Task: estimate the DFT (r2SCAN) result for InTe [R3m].
Answer: hole eff. mass (directional harmonic avg.) 0.154 mₑ
As measured, InTe (tetragonal, I4/mcm) has a hole mass of 0.26 m_e.

Task: estimate the PBE+D3 result for CaCdC2O6 [R-3].
Answer: hole eff. mass (directional harmonic avg.) 2.073 mₑ

Task: estimate the PBE+D3(BJ) result for a 2D sheet of I1 Li1 O4 [I41/a, No. 88] (number of layers: 2).
Answer: hole eff. mass (directional harmonic avg.) 2.227 mₑ

Q: What does DFT (PBEsol) give for ordered CsBr0.5Cl0.5 [Fm-3m, No. 225]?
A: The hole eff. mass (directional harmonic avg.) is 1.150 mₑ, the isotropic shear modulus μ (Hill approximation) is 9.23 GPa, the E_VRH is 23.45 GPa, the ω_max(Γ) of the simulation cell is 95.10 cm^-1, the CsBr–CsCl mixing energy (Pm-3m endmembers as reference) is 7.824 meV atom⁻¹ and the Poisson's ratio (Voigt–Reuss–Hill average) is 0.271.

Q: What does DFT (PBEsol) give for O4 Sn1 Zn3 [Cm, No. 8]?
A: The hole eff. mass (directional harmonic avg.) is 2.751 mₑ.

Task: estimate the DFT (PBEsol) result for Al1 Ga1 N5 Sc2 Y1 [Cm, No. 8].
Answer: hole eff. mass (directional harmonic avg.) 0.527 mₑ and Y3GaAlN5–Sc3GaAlN5 mixing energy (Cm endmembers as reference) 26.82 meV atom⁻¹

Task: estimate the DFT-LDA result for a 2D sheet of ordered W0.5Mo0.5STe [Cm, No. 8] (number of layers: 2).
Answer: hole eff. mass (directional harmonic avg.) 3.159 mₑ

Q: What does rev-vdW-DF2 give for a sheet of WMoSeTe3 [P21/m] (2 layers)?
A: The hole eff. mass (directional harmonic avg.) is 0.559 mₑ.

Task: estimate the r²SCAN+D3(BJ) result for InGaS2 [P-3m1].
Answer: hole eff. mass (directional harmonic avg.) 0.409 mₑ

Q: What does PBE+D3(BJ) give for a 2D sheet of Pt1 S4 Sn1 [P2/m, No. 10] (1 ML)?
A: The hole eff. mass (directional harmonic avg.) is 0.476 mₑ.

Q: What does PBE+D3(BJ) give for Hf2 S6 Ti1 [C2/m, No. 12]?
A: The hole eff. mass (directional harmonic avg.) is 0.546 mₑ.

Task: estimate the DFT (r2SCAN) result for ordered LiBr0.5Cl0.5 [P4/mmm, No. 123] (remark: doubtful).
Answer: hole eff. mass (directional harmonic avg.) 1.177 mₑ

Task: estimate the r²SCAN+D3(BJ) result for zinc metatitanate (ZnTiO3) [C2/m, No. 12].
Answer: hole eff. mass (directional harmonic avg.) 0.866 mₑ

Task: estimate the PBE+D3(BJ) result for Mo3 S4 Se2 [Cm, No. 8].
Answer: hole eff. mass (directional harmonic avg.) 0.776 mₑ

Task: estimate the DFT (r2SCAN) result for Al2 In1 O6 Sc1 [Cm, No. 8] (remark: doubtful).
Answer: hole eff. mass (directional harmonic avg.) 1.845 mₑ

Q: What does DFT (PBEsol) give for Al6 P1 Sb5 [Pm, No. 6]?
A: The hole eff. mass (directional harmonic avg.) is 0.192 mₑ.